First-principles data

Si3Ge (P-4m2) with Tl on 6.25% of the Ge sites (7.5×10²⁰ cm⁻³), ordered alloy, periodic array of neutral dopants, at the undoped r2SCAN lattice, no spin-orbit coupling
functional: LAK on r2SCAN geometries
remark: not checked against measurements
Fermi level depth below the valence band maximum (undoped host, rigid-band approximation, same hole concentration): 0.279 eV
density of states at E<sub>F</sub> with the host bands unperturbed and E<sub>F</sub> shifted to give the same hole concentration: 4.5e+21 per eV per cm³

Ge (Fd-3m) with Mg on 3.12% of the Ge sites (1.4×10²¹ cm⁻³), periodic array of neutral dopants, at the undoped r2SCAN lattice, no spin-orbit coupling, conduction band edge taken at L
functional: LAK on r2SCAN geometries
remark: not checked against measurements
Fermi level depth below the valence band maximum (undoped host, rigid-band approximation, same hole concentration): 0.717 eV
density of states at E<sub>F</sub> with the host bands unperturbed and E<sub>F</sub> shifted to give the same hole concentration: 7e+21 per eV per cm³

BP (F-43m) with C on 3.12% of the P sites (1.3×10²¹ cm⁻³), periodic array of neutral dopants, at the undoped r2SCAN lattice, no spin-orbit coupling
functional: TASK on r2SCAN geometries
remark: not checked against measurements
ε<sub>v</sub> − ε<sub>F</sub> for the undoped host with a jellium background at matched hole concentration: 0.404 eV

AlAs (F-43m) with Cd on 3.12% of the Al sites (6.8×10²⁰ cm⁻³), periodic array of neutral dopants, at the undoped r2SCAN lattice, no spin-orbit coupling
functional: HSE06 on r2SCAN geometries
remark: not checked against measurements
Fermi level depth below the valence band maximum (undoped host, rigid-band approximation, same hole concentration): 0.150 eV
density of states at E<sub>F</sub> with the host bands unperturbed and E<sub>F</sub> shifted to give the same hole concentration: 6.7e+21 per eV per cm³

F-43m AlAs host with silicon incorporated at 3.12% of the arsenic lattice positions (6.8×10²⁰ cm⁻³), without spin-orbit coupling, periodic arrangement of neutral dopant atoms, undoped bulk r2SCAN cell dimensions
functional: LAK on r2SCAN geometries
remark: not checked against measurements
ε<sub>v</sub> − ε<sub>F</sub> for the undoped host with a jellium background at matched hole concentration: 0.146 eV

InAlP<sub>2</sub> in the P-4m2 structure with 12.5% Mg occupancy of the In sublattice (1.4×10²¹ cm⁻³), atomically ordered alloy, neutral dopants on a regular lattice, r2SCAN cell of the dopant-free crystal, SOC off
functional: LAK on r2SCAN geometries
remark: not checked against measurements
height of the valence-band maximum (VBM) above the Fermi energy: 0.248 eV
distance of the Fermi level below the bottom of the conduction band: 2.620 eV